hybrid DFT (HSE06) gives monoclinic ordered Mg₀.₂Zn₀.₄Hg₀.₄S₀.₆Se₀.₄ [C2] a cell volume per atom of 24.1 Å^3/atom. hybrid DFT (HSE06) predicts that the (001) surface of MoSn2O6 [P42/mnm] (9.7 Å film) has a magnetic moment of 0.00 μB/atom. HSE12 gives a (100) film of CuBiO3 (about 10 Å thick (on the ordered crystal's own axes), with As for the outermost Bi) (remark: doubtful: this k-mesh is coarse for a metal) an electron affinity χ of 6.67 eV. HISS predicts that the (010) surface of orthorhombic Ir₂NiCu₂Al₅ [Amm2] (6.3 Å film) has an electronic density of states near the Fermi level (within about 0.2 eV) of 0.240 states/eV per atom. DFT (r2SCAN) predicts that monoclinic GeSi₂C₃ [Cm] has a theoretical largest gap near E_F of 0.729 eV and a theoretical E_LUMO − E_HOMO of 0.729 eV. r2SCAN+SOC gives the (100) surface of tetragonal SrPdP [I4₁md] (6.3 Å film) (remark: doubtful: it includes the strain energy of another functional's geometry) a specific surface energy of 1.14 J m-2. DFT (PBEsol) gives a neutral Ti-on-W antisite in TiWP2 [P-3m1] (36-atom cell) an electronic density of states near the Fermi level (within about 0.4 eV) of 0.477 states/eV per atom. MACE-MPA-0 (machine-learned potential) gives tetragonal K₃InBr₄ [I4/mmm] an incompressibility of 15 GPa. DFT (PBEsol) gives Co2Pt3 [I4/mmm] an incompressibility of 260 GPa. hybrid DFT (HSE06) gives the (100) surface of LaTeSe2O [P4/nmm] (8.2 Å film) a theoretical E_gap of 0.00 eV. hybrid DFT (HSE06) gives the (010) surface of monoclinic La₂Ni₂Ga [C2/c] (5.5 Å film) a work function Φ of 2.62 eV. hybrid DFT (HSE06) gives a neutral O vacancy in Sr2ZrAlO6 [Fm-3m] (30-atom cell, from the pure elements) (remark: doubtful: it includes the strain energy of another functional's geometry) an energy of formation of -1.33 eV. SOGGA gives a neutral In monovacancy in cubic ZrCoZnIn [F4̄3m] (32-atom cell) an electronic density of states near the Fermi level (within about 0.4 eV) of 0.815 states/eV per atom. PET-OMat-S (machine-learned potential) predicts that rhombohedral Hf₂PSe [R3m] has an incompressibility of 111 GPa. hybrid DFT (HSE06) predicts that As on the Ti site in tetragonal PTO [P4mm] (1 in 8) has a theoretical E_LUMO − E_HOMO of 1.445 eV, a total magnetization of the cell of 1 μB and a largest on-site spin moment of 0.163 μB. DFT (r2SCAN) gives B6N3P2As [P3m1] a lattice parameter a of 2.948 angstrom and a lattice parameter c of 14.49 angstrom.